DFT results

r²SCAN gives B5Ho8Ir24 (space group #166) a shear elastic modulus of 126.9 GPa and an elastic modulus of 325 GPa.

r²SCAN predicts that Mg3NSb (space group #194) has a shear elastic modulus of 53 GPa and an elastic modulus of 128 GPa.

r²SCAN gives GeS2 (space group #122) a shear elastic modulus of 16 GPa and an elastic modulus of 40 GPa. As measured, GeS2 (amorphous) has a shear modulus of 8.9 GPa and a Young's modulus of 20 GPa.

r²SCAN gives Al2Mg3O12Si3 garnet a shear elastic modulus of 94 GPa and an elastic modulus of 239 GPa. In the lab, Al2Mg3O12Si3 (Ia-3d) shows a shear modulus of 89.6 GPa (pyrope).

r²SCAN predicts that NaNb6O36Sr3Te3W3 (space group #164) has a shear elastic modulus of 82 GPa and an elastic modulus of 185 GPa.

r2SCAN+U+rVV10 gives H2Ni18O19 (space group #166) a shear elastic modulus of 95 GPa and an elastic modulus of 242 GPa.

r²SCAN predicts that AlF3 (space group I4132) has a shear elastic modulus of 13 GPa and an elastic modulus of 36 GPa.

r2SCAN+U gives LiMoO4Si (space group #62) a shear elastic modulus of 70 GPa and an elastic modulus of 176 GPa.

r2SCAN+U+rVV10 predicts that Cl6FeMo (space group #162) has a shear elastic modulus of 6 GPa and an elastic modulus of 17 GPa.

r2SCAN+U predicts that Fe2MnO4 (space group #7) has a shear elastic modulus of 23 GPa and an elastic modulus of 63 GPa.

r²SCAN gives Mo2O3 (space group Pbcn) a shear elastic modulus of 133 GPa and an elastic modulus of 344 GPa.

r²SCAN gives B4Be4ReW2 (space group #139) a shear elastic modulus of 155 GPa and an elastic modulus of 387 GPa.

r²SCAN gives LaMn2P2 (space group #139) a shear elastic modulus of 40 GPa and an elastic modulus of 102 GPa.

r²SCAN predicts that RuBe3 (space group Pm-3m) has a shear elastic modulus of 49 GPa and an elastic modulus of 135 GPa.

r²SCAN gives Ba2N8ThZr4 (space group #139) a shear elastic modulus of 74 GPa and an elastic modulus of 192 GPa.

PBEsol gives As4Nb5 (space group #87) a shear elastic modulus of 72 GPa and an elastic modulus of 180 GPa.